Mn2Ga2S5 (manganese gallium sulfide) (space group P-3m1) / r²SCAN+rVV10 / electron band mass: 0.27 m_e